Simulation summary

CuSiAsS (R3m) was studied in LDA (remark: doubtful: the gap is so narrow that the bands may be crossed or inverted), where its calculated band gap equals 0.14 eV.
Nb3Ge2 (100) (P4/mbm) (t_film = 3.4 Å) was studied in HSE03, where its calculated band gap equals 0.00 eV.
Cs2U2O6BrCl (Pm) was studied in LDA+U, where its calculated band gap equals 2.71 eV.
Within HSE06, the (010) surface of TaCo (Cmcm) (8.3 Å film) is found to have a calculated band gap of 0.00 eV.
Within PBEsol, Ti2In (001) (Cmcm) (t_film = 12.0 Å) is found to have a calculated band gap of 0.00 eV.
Within HSE06, a (100) film of AuAg4In (about 13 Å thick (on the ordered crystal's own axes), with Ni for the outermost Ag) is found to have a calculated band gap of 0.00 eV.
Within r2SCAN, Nb2Ru (11-20) (P-3m1) (t_film = 6.7 Å) is found to have a calculated band gap of 0.00 eV.
The (311) surface of purple plague (AuAl2) (Fm-3m) (t_film = 16.3 Å) was studied in vdW-DF2, where its calculated band gap equals 0.00 eV. As measured, bulk AuAl2 (Fm-3m) has a band gap of 0 eV (a metal, no gap).